Calculated properties

crystal  system  theory  remark  ferroelectric switching barrier [meV per formula unit]  ΔE(reversed − initial), same dopant site occupancy [meV per formula unit]  c-axis spontaneous polarization, half the polarization change on switching [μC/cm²]
polar orthorhombic (Pca21) ZrO2 with Si on 3.12% of the cation sites and Sn on 3.12% of the cation sites  stress-free, one quasi-random Zr30SiSnO64 cell, uniform polarization reversal with oxygen crossing the cation planes, through Pbcm  DFT-LDA  not checked against measurements  137.0  3.5  78.3
polar orthorhombic HfO<sub>2</sub> with Sn substituting for 6.25% of the cations  (001) film at -2% biaxial strain, one quasi-random Hf30Sn2O64 cell, uniform polarization reversal through the tetragonal structure  r2SCAN+rVV10  not checked against measurements  89.2  0.5  59.3